First-principles data

* aluminum (space group Fm-3m, cubic), (111) cleavage with Pb replacing Al atoms at the fracture plane, 3.63 Pb atoms/nm² (1 per 4 primitive surface cells), charge-neutral supercell, cleaved between atomic layers 2.30 Å apart: r²SCAN+rVV10 on r²SCAN geometries (remark: not checked against measurements) change in work of separation per Pb solute atom vs. the undoped crystal, without surface relaxation -1.02 eV, ideal cleavage strength (rigid separation, estimated at the opening where the r2SCAN stress peaks) 8.86 GPa, relative change in peak traction compared with the pure crystal, estimated at the r2SCAN peak opening -36.7 %